{"compound": "alpha-cristobalite SiO2 (101) surface, single silanol coverage 4.9 /nm²", "system": "reaction O-Sn(NMe2)3* + OH → O-Sn(NMe2)2(OH)* + NMe2 (ligand's substitution by a radical; following O-H* + Sn(NMe2)4 → O-Sn(NMe2)3* + HNMe2; the grafted Sn is bonded to one O of the surface), 1.63 nm² surface cell", "method": "r2SCAN+rVV10", "remark": "not checked against measurements; the saddle may be that of another motion", "transition-state energy (relative to the separated reactants) [eV]": -1.91, "reverse barrier (from the adsorbed products) [eV]": 0.13}
{"compound": "ScSi", "space_group": "Cmcm", "system": "complex of one Si atom on an Sc site and one Sc vacancy", "method": "r2SCAN", "remark": "not checked against measurements; its lowest form is 2 × Sc vacancy plus Si interstitial; a lower path may exist", "migration volume (along a) [Å³]": 4.7, "Vineyard attempt frequency (along a) [THz]": 14, "magnitude of the saddle's imaginary frequency (along a) [THz]": 2.9}
{"compound": "ferroelectric LiTaO3", "system": "In_Li", "method": "DD-RSH-CAM", "transition level above valence band (+2/0) [eV]": 5.92, "transition level below conduction band (+2/0) [eV]": 0.70}
{"compound": "initially clean asymmetric-dimer Si(100)-p(2×2) with Cl added to a coverage of 10.2 × 10¹⁴ atoms/cm²", "system": "recoil ejection of SiCl3 from the surface, outward momentum normal to the surface imparted to the entire SiCl3 moiety, attached via 1 Si–Si bond with its Si lying 1.03 Å beneath the topmost atom, 1.18 nm² simulation cell, 0 K", "method": "r2SCAN", "length of its Si-Si bond to the surface (before the kick) [Å]": 2.38, "mean Si-Cl bond length within the group (before the kick) [Å]": 2.04, "total Bader charge of the group (before the kick) [e]": -0.08}
{"compound": "the gas-phase dissociative ionization e⁻ + TaO(OH) → Ta(OH) + O⁺ + 2 e⁻", "method": "ωB97M-V//ωB97X-D3(BJ)", "remark": "not checked against measurements; spin-contaminated", "thermochemical threshold energy at 0 K [eV]": 21.78}
{"compound": "lone cobalt adatom on a pseudomorphic Ni monolayer film on Ru(0001)", "method": "PBEsol", "remark": "not checked against measurements; it's partly embedded in the top layer; the added element's arrangement is assumed", "hopping diffusion barrier in the easiest direction [eV]": 0.374, "barrier for exchange with a surface atom [eV]": 0.422}
{"compound": "the reaction C2H4* → CH2CH* + H* on Rh(111) precovered with 4.0 CH per nm²", "system": "1.01 nm² cell", "method": "harmonic transition-state theory on rev-vdW-DF2", "remark": "this method missed its lab check on clean surfaces' barriers", "log10 of the forward rate constant in s⁻¹ (200 °C)": 10.1, "log10 of the forward rate constant in s⁻¹ (300 °C)": 10.5, "log10 of the forward rate constant in s⁻¹ (400 °C)": 10.7, "log10 of the backward rate constant in s⁻¹ (300 °C, per site at unit coverages)": 9.0}
{"compound": "LiNbO3 (space group R3c), 180° domain boundary on (10-10)", "system": "X wall, +1% biaxial strain in the (0001) plane", "method": "r2SCAN+rVV10", "remark": "not checked against measurements", "calculated band gap (of a single domain, on the supercell's k-mesh) [eV]": 4.01, "calculated band gap (with the walls, on the supercell's k-mesh) [eV]": 3.15, "valence band edge relative to a single domain's [eV]": 0.20, "conduction band edge relative to a single domain's [eV]": -0.66}